First-principles data

Calculations on BaAu (P63/mmc) (on the lattice of BaIr) with LAK yield a mean density of states in a window of roughly ±0.2 eV centred on E$_F$ of 0.734 states/eV per atom and a mean Fermi velocity ⟨v$_F$⟩ of 4.127 10⁵ m/s.